Computed values

Task: estimate the DFT-r2SCAN result for InGaZnO₄ (R3m) doped with silicon to 4.9×10²⁰ atoms/cm³ (4% of the zinc sites) (crystal with Ga and Zn in separate layers, periodic array of neutral dopants, at the undoped r2SCAN lattice, site symmetry m) (remark: not checked against measurements).
Answer: mean NN distance d_NN of Si 1.664 angstrom, length of the shortest bond to silicon 1.662 angstrom, largest first-shell Si–neighbor separation 1.670 angstrom, Si off-centering distance 0.12 angstrom, mean nearest-neighbour distance at the substitution site in the pristine host 1.987 angstrom and average linear lattice strain if the cell were allowed to relax 0.093 %